Ti3SnO7 [P21/m] / GW (G0W0 from r2SCAN) / calculated energy band gap: 2.87 eV
LaPt3Si [P4mm, No. 99] / DFT-r2SCAN / main component V_zz of the EFG tensor at La: 1.46 ×10²¹ V/m² / size of the La NMR quadrupolar coupling C_Q: 7.26 MHz / position of the highest-frequency peak in the lanthanum NQR spectrum: 1.56 MHz
MnN [Pmmn, No. 59] / DFT-r2SCAN / Curie–Weiss θ: -404 K
CaRhIr2Ga4 [R-3m, No. 166] / DFT-r2SCAN / main component V_zz of the EFG tensor at Ir: 1.26 ×10²¹ V/m² / η of the EFG at Ir: 0.00